Computed values

InGaZnO4 (amorphous, quench rate = 270 K/ps), O atom (neighbours Zn at 2.01 Å (which has 4 O), Zn at 2.06 Å (4 O), In at 2.21 Å (5 O), In at 2.22 Å (5 O)), pristine structure from quench run 8, 1 eV line broadening, absolute energy scale set by the measured peak of ZnO
functional: r²SCAN with a full core hole
remark: not checked against measurements; a learned potential made the glass
O K-edge absorption cross section at the 1st of 3 peaks: 1.34 Mb
O K-edge XAS intensity at the top of peak 2 of 3 (as a cross section): 0.59 Mb
O K-edge XANES peak cross-section (peak 3 of 3): 0.49 Mb